First-principles data

Formula  Space group  System  Theory  Remark  Result
Al$_{4}$Ca  I4/mmm, no. 139  interstitial Cl  LAK + defect scattering theory  not checked against measurements; a host atom left its site as it relaxed; may depend on the cell's size  average residual resistivity per at.% over crystal directions, dilute limit 40.5 μΩ cm per at.%
silicon (Si)  Fd$\bar{3}$m, no. 227  lattice Si atom given an initial recoil energy, bonded to 4 Si, 144-atom cell at 0 K, kicked about 3° off [211], 22° from pointing at a bonded neighbour, on a line that passes 0.9 Å from the Si atom 2.2 Å ahead, one trajectory after a recoil of 15.7 eV  r2SCAN molecular dynamics  -  E$_{pot}$(t = 3.27 fs) − E$_{pot}$(perfect crystal) 0.95 eV; E$_{pot}$(t = 5.54 fs) − E$_{pot}$(perfect crystal) 2.94 eV; E$_{pot}$(t = 8.03 fs) − E$_{pot}$(perfect crystal) 5.89 eV; E$_{pot}$(t = 11.06 fs) − E$_{pot}$(perfect crystal) 7.67 eV; E$_{pot}$(t = 16.67 fs) − E$_{pot}$(perfect crystal) 5.10 eV; E$_{pot}$(t = 24.75 fs) − E$_{pot}$(perfect crystal) 6.33 eV
single Cu atom on unsupported 1H-phase WS$_{2}$ monolayer with one W atom removed  -  where it lands  r2SCAN+rVV10  this method missed its lab check  perpendicular distance from the mid-plane of the sheet 0.49 angstrom
amorphous InGaZnO4  -  O atom (bonded to 1 In, 2 Ga and 1 Zn; 2.58 Å from the defect) at an O vacancy holding two H (charge +2; as one H on metal and a hydroxyl; the missing O was bonded to 1 In, 1 Ga and 1 Zn; nearest metals Zn at 1.9 Å, Ga at 2.0 Å, In at 2.5 Å, Ga at 2.7 Å and Ga at 3.1 Å)  r2SCAN  not checked against measurements; a learned potential made the glass; without the cell's charged background, about 0.2 eV higher per unit of positive charge; with the core hole its sign may differ  initial-state chemical shift of the O 1s binding energy from its mean in the defect-free film 0.40 eV; initial-state O 1s core-level binding energy shift relative to the same atom in the defect-free structure 0.17 eV
gas-phase reaction SeMePh → SeMe + Ph  -  -  ωB97M-V//PBE0-D3(BJ)  not checked against measurements  bond strength as the dissociation enthalpy at T = 298 K 306.3 kJ mol⁻¹; Gibbs energy change on reaction at 298 K and 1 bar 256 kJ mol⁻¹; Gibbs energy change on reaction at 500 K and 1 bar 221 kJ mol⁻¹; Gibbs energy change on reaction at 700 K and 1 bar 186 kJ mol⁻¹
a free-standing (001) film of 10 cation layers cut from rutile (P42/mnm) TiO2  -  2×2 cell, with 4 × (O replaced by NH) on each face per 84 Å² cell  r2SCAN+rVV10  not checked against measurements  layer-averaged bond length for cation layer 1 (layer 1 outermost, both faces averaged) 1.857 angstrom; layer-averaged bond length for cation layer 2 (layer 1 outermost, both faces averaged) 1.910 angstrom; layer-averaged bond length for cation layer 3 (layer 1 outermost, both faces averaged) 1.957 angstrom; layer-averaged bond length for cation layer 4 (layer 1 outermost, both faces averaged) 1.937 angstrom; layer-averaged bond length for cation layer 5 (layer 1 outermost, both faces averaged) 1.947 angstrom
HF adsorbed on Si-terminated C54-TiSi2(111)  -  -  rev-vdW-DF2  -  ΔZPVE on adsorption 0.03 eV; Bader net charge Q$_{ads}$ -0.09 e; Δφ on adsorption at 1.36 nm² per adsorbate 0.35 eV; ω$_{max}$ of the adsorbate (harmonic) 3567 cm⁻¹
one B atom on free-standing monolayer h-BN with a divacancy  -  where it lands  r2SCAN+rVV10  -  perpendicular distance to the sheet mid-plane 0.33 angstrom; Bader effective charge of B 1.56 e; magnetic moment in the PAW sphere of B 0.23 μB; d$_{min}$(guest B–sheet N) 1.44 angstrom; maximum atomic displacement in the sheet 0.39 angstrom; total spin moment M$_{s}$ 1 Bohr magnetons
4H-silicon carbide  -  interstitial Pd  r2SCAN with HSE06 band edges  a lower state may be missing; such peaks were too low in GaN  luminescence peak if a centre of charge +1 captures an electron radiatively 1.61 eV
reaction Ru(PhEt)(chd)* → Ru(cyclo[CH2CHCHCHCHCH])(PhEt)* + H* on Ru(0001) precovered with 0.6 PhEt per nm²  -  1.59 nm² cell, PhEt: ethylbenzene, chd: 1,3-cyclohexadiene  harmonic transition-state theory on RPBE//rev-vdW-DF2  may be too fast, as any rise to the separated fragments isn't counted; the reactant is unbound in this method, so this means little  log₁₀ of the forward rate constant k$_{f}$ (s⁻¹) at 200 °C 8.4; log₁₀ of the forward rate constant k$_{f}$ (s⁻¹) at 300 °C 9.2; log₁₀ of the forward rate constant k$_{f}$ (s⁻¹) at 400 °C 9.7
wurtzite GaN with 8.33% La on the cation sublattice  -  (0001) film at -1% biaxial strain, one quasi-random Ga44La4N48 cell  r2SCAN+rVV10  -  density 6.283 g/cm³; effective polar-mode frequency perpendicular to the c-axis 513 cm⁻¹; effective polar phonon frequency (∥ c) 484 cm⁻¹
H-passivated Ge(111) surface with one H bonded to each top-layer Ge  -  band of the bend of GeH bonded to three Ge (18 modes per cell), 1.2 nm² cell  rev-vdW-DF2  not checked against measurements  surface-normal component of the infrared intensity per cell 0.0 km/mol
non-crystalline In–Ga–Zn oxide with [In]:[Ga]:[Zn] = 4:1:1  -  Zn atom (bonded to 5 O; 3.91 Å from the defect) at interstitial H (charge +1; as a hydroxyl; nearest metals In at 2.7 Å, Ga at 2.7 Å, In at 2.7 Å, In at 2.8 Å and In at 2.9 Å)  LAK on r2SCAN geometries  such values missed their lab check; a learned potential made the glass  ⁶⁷Zn quadrupolar coupling constant C_Q 27.2 MHz
PSG with a cation fraction P/(P + Si) of 1/9 (model Si$_{32}$P$_{4}$O$_{74}$)  -  one NH3 molecule, at one cell's lowest site, centred 2.05 Å from the nearest atom of the undisturbed glass, closest contact N to Si 1.99 Å  r2SCAN on r2SCAN+rVV10 geometries  not checked against measurements; the glass is a bond-switching model  gas insertion energy E$_{ins}$ (w.r.t. the free gas, negative for binding) -0.50 eV
an isolated pair of neutral Na and Ta atoms  -  lowest electronic state found, classical scattering by the repulsive part of the potential, by centre-of-mass energy  scalar-relativistic CCSD(T)  not checked against measurements; less sure, as one determinant describes the pair poorly  transport cross section at 100 eV 3.59 Å²; transport cross section at 300 eV 2.08 Å²; transport cross section at 1000 eV 1.08 Å²; transport cross section at 3000 eV 0.540 Å²
amorphous gallium zinc oxide with an atomic Ga:Zn ratio of 1:5  -  Zn atom (bonded to 4 O; 2.60 Å from the defect) at interstitial H (charge +1; as a hydroxyl; nearest metals Zn at 2.4 Å, Zn at 2.6 Å, Zn at 2.6 Å, Zn at 3.0 Å and Ga at 3.0 Å)  r2SCAN  such values missed their lab check; a learned potential made the glass  ⁶⁷Zn quadrupolar coupling constant C_Q -23.9 MHz; η (EFG) 0.89
the reaction SiH3CH3* → SiH2CH3* + H* on Si-terminated PtSi(011) (axes b < a < c)  -  -  rev-vdW-DF2  not checked against measurements  energy of reaction with all species adsorbed separately -1.36 eV
gas-phase dissociative ionization e⁻ + Hf(tBu)(OMe)3 → Hf(OMe)3⁺ + tBu + 2 e⁻  -  -  ωB97M-V//ωB97X-D3(BJ)  not checked against measurements  thermochemical onset at 0 K 8.88 eV
isolated AlN(10$\bar{1}$0) slab of 6 cation planes built from the P6_3mc wurtzite phase  -  2×1 cell, with 2 HCl taken up on each face per 31 Å² cell  r2SCAN+rVV10  not checked against measurements; sensitive to the arrangement of H; the k-mesh can miss a band edge  two-surface average ionization energy (IE) 7.03 eV; E$_{vac}$ − E$_{CBM}$ averaged over both faces 3.28 eV; calculated band gap (counting any surface states) 3.75 eV
gold (Au)  Fm$\bar{3}$m, no. 225  in tension along [111], other stresses relaxed  r2SCAN  past the first instability in r2SCAN  shortest Au–Au bond length at peak stress among bonds present in the unstrained crystal 2.79 angstrom; longest Au–Au bond length at peak stress (bonds as defined in the unstrained crystal) 3.21 angstrom
CCC(C)O* fragmentation step giving CCO* + C2* on an Mo(110) slab  -  -  optB88-vdW//rev-vdW-DF2  not checked against measurements  energy of reaction with all species adsorbed separately -0.85 eV
bixbyite indium(III) oxide  Ia$\bar{3}$, no. 206  P atom occupying an O lattice site, charge +5, P relaxed off the site, like an interstitial beside a vacancy  HSE06 (partly with r2SCAN force constants) + T-matrix  not checked against measurements; the defect's scattering is probably a little low; a weak resonance can come from the cell's size; rough, as an atom is too loosely held to be harmonic  frequency of resonant phonon scattering 1.0 THz
magnesia (MgO)  -  Li atom occupying a Mg lattice site, in its lowest form at each charge  r2SCAN  not checked against measurements  principal value of the isotropic elastic dipole tensor, P, for q = -1 and E$_{F}$ = E$_{VBM}$ (positive = expansive) 0.1 eV
gas-phase dissociative ionization e⁻ + Sn(OH)(OiPr) → Sn(OiPr)⁺ + OH + 2 e⁻  -  -  ωB97M-V//ωB97X-D3(BJ)  not checked against measurements  thermochemical onset at 0 K 10.38 eV